With r2SCAN, we obtain for hexagonal AuBi2I (P6_3/mmc) a volumetric mass density of 9.13 g/cm³, an energy relative to the most stable decomposition products of 32 meV per atom, a cohesive energy of 2.46 eV per atom and a total density of states (TDOS) at EF of 0.12 per eV per atom.
Calculations on orthorhombic Ba2LaGaTe5 (Cmc2_1) with r2SCAN+rVV10 yield a volumetric mass density of 5.64 g/cm³, an energy relative to the most stable decomposition products of 13 meV per atom and a cohesive energy of 4.27 eV per atom.
Calculations on tetragonal CaTiFe3P3 (P4/nmm) (no spin) with r2SCAN+rVV10 yield a volumetric mass density of 5.36 g/cm³, a cohesive energy of 4.82 eV per atom and a total density of states (TDOS) at EF of 0.60 per eV per atom.
With r2SCAN+D4, we obtain for monoclinic (Cl2O)(Cl2)2·H2O (P2_1) a volumetric mass density of 1.99 g/cm³ and an energy relative to the most stable decomposition products of 112 meV per atom.